DFT results

F at the fcc Cu Σ9 (221)[1-10] symmetric tilt GB, solute on a boundary-plane Cu site, areal density one per 0.77 nm²
functional: r2SCAN meta-GGA
remark: this method missed its lab check
segregation energy from a substitutional site in bulk Cu (negative if bound): -0.66 eV